{"compound": "TaAlYb2O6", "space_group": "P21/c", "method": "HSE06 hybrid DFT", "magnetic moment per atom [μB per atom]": 0.00}
{"compound": "Pd2Ir3Si3", "space_group": "Pbam", "method": "DFT (PBE)", "magnetic moment per atom [μB per atom]": 0.00}
{"compound": "ordered Ga0.5Al0.5Te", "space_group": "Pna21", "method": "r2SCAN+D4", "magnetic moment per atom [μB per atom]": 0.00}
{"compound": "BiThY", "space_group": "P4/nmm", "method": "r2SCAN+rVV10", "remark": "the magnetic order is undecided", "magnetic moment per atom [μB per atom]": 0.00}